When Mg4MnN4 (P-43m) is calculated with r2SCAN, the electronic DOS in a window of about ±0.2 eV centered on the Fermi energy is 0.207 states/eV per atom and the degree of spin polarisation around E_F is 100 %.

When InGaNSb (#156) (+3% isotropic strain within the (0001) plane) is calculated with r2SCAN, the electronic DOS in a window of about ±0.2 eV centered on the Fermi energy is 0.168 states/eV per atom.

We ran rSCAN on SnGe2Pb2 (#160) and found that its electronic DOS in a window of about ±0.2 eV centered on the Fermi energy is 0.218 states/eV per atom.

When Sn2PbSi (#25) (-0.75% isotropic strain within the (001) plane) is calculated with PBE (remark: doubtful), the electronic DOS in a window of about ±0.2 eV centered on the Fermi energy is 0.136 states/eV per atom.

We ran PBEsol on Ti2HgC2 (P4mm) (+1.5% uniaxial strain along [110]) and found that its electronic DOS in a window of about ±0.2 eV centered on the Fermi energy is 0.310 states/eV per atom.

When Ni6Si2Ge (#174) (lattice fixed to that of Pd6Si2Ge) is calculated with vdW-DF-cx, the electronic DOS in a window of about ±0.2 eV centered on the Fermi energy is 0.380 states/eV per atom.

When TaMnB2 (#38) (-0.75% isotropic strain within the (010) plane) is calculated with vdW-DF-C09, the electronic DOS in a window of about ±0.2 eV centered on the Fermi energy is 0.555 states/eV per atom, the mean Fermi velocity ⟨v_F⟩ is 3.116 10⁵ m/s, the degree of spin polarisation around E_F is 33.75 % and the largest atomic spin magnetic moment is 1.534 μB.

We ran LDA on W2MoGe3Si3 (#107) (+2% isotropic strain within the (001) plane) (remark: doubtful: the average over energy may be far from the value at the Fermi level itself, and can even change the other way) and found that its electronic DOS in a window of about ±0.2 eV centered on the Fermi energy is 0.164 states/eV per atom.